Computed values

Q: What does PBEsol give for intermetallic Ba$_{2}$MgCu in #160?
A: The lowest optical-branch frequency at the BZ center (negative for an imaginary mode) is 46.13 1/cm, the e-ph resistivity at room temperature (I ∥ ab) is 41.25 micro-ohm cm, the ρ$_{c}$ (phonon-limited, 300 K) is 81.53 micro-ohm cm, the dimensionless electron–phonon coupling λ$_{el}$-ph is 0.435 and the conduction-electron mean free path at room temperature is 4.463 nm.

Task: estimate the r2SCAN result for Pt5Pb3 in Cmmm (on the lattice of Rh5Pb3).
Answer: lowest optical-branch frequency at the BZ center (negative for an imaginary mode) -40.95 1/cm

Q: What does r2SCAN give for BaTaNbO6 in Cm (+1.5% uniaxial strain along [001], other dimensions held)?
A: The lowest optical-branch frequency at the BZ center (negative for an imaginary mode) is 82.08 1/cm, the mean high-frequency relative permittivity is 3.745 and the directionally averaged long-wavelength refractive index is 1.935.

Task: estimate the rVV10 result for Ga$_{5}$In$_{3}$S$_{3}$Se$_{5}$ in #156 (P = 3 GPa).
Answer: lowest optical-branch frequency at the BZ center (negative for an imaginary mode) 18.79 1/cm

Q: What does HSE06 give for NaScCdCl6 in P3?
A: The lowest optical-branch frequency at the BZ center (negative for an imaginary mode) is 28.07 1/cm.

Q: What does vdW-DF2 give for intermetallic VRh in #65?
A: The lowest optical-branch frequency at the BZ center (negative for an imaginary mode) is 116.2 1/cm.

Q: What does PBEsol give for CaMg$_{2}$O$_{8}$Sb$_{2}$ in #147 (remark: doubtful: two programs disagree under PBEsol)?
A: The lowest optical-branch frequency at the BZ center (negative for an imaginary mode) is 28.16 1/cm.

Q: What does HSE06 give for Ni$_{3}$In$_{2}$Se$_{2}$ (nickel indium selenide) in #166 (P = 16 GPa)?
A: The lowest optical-branch frequency at the BZ center (negative for an imaginary mode) is 95.62 1/cm.

Task: estimate the r2SCAN result for K$_{2}$Li$_{2}$PtO$_{4}$ (potassium lithium platinum oxide) in #12 (ε_[001] = +1%, uniaxial).
Answer: lowest optical-branch frequency at the BZ center (negative for an imaginary mode) 90.33 1/cm

Task: estimate the PBEsol result for La$_{2}$AlTe (lanthanum aluminum telluride) in #63 (in the La$_{2}$InTe lattice).
Answer: lowest optical-branch frequency at the BZ center (negative for an imaginary mode) 36.67 1/cm

Q: What does MACE-MPA-0 (machine-learned potential) give for intermetallic PdNiCuAl in #119?
A: The lowest optical-branch frequency at the BZ center (negative for an imaginary mode) is 125.7 1/cm.

Q: What does PBEsol give for SrZn$_{2}$GaSi (strontium zinc gallium silicide) in #107 (ε_[100] = +2.4%, uniaxial)?
A: The lowest optical-branch frequency at the BZ center (negative for an imaginary mode) is 71.50 1/cm.